{"formula": "gas-phase silylation reaction AlF3 + SiH4 → Al(SiH3)F2 + HF", "xc": "ωB97M-V//ωB97X-D3(BJ)", "remark": "not checked against measurements; the saddle lies below the separated products", "enthalpy barrier at 298 K with respect to the free reactants on the singlet potential energy surface [kJ/mol]": 160.0}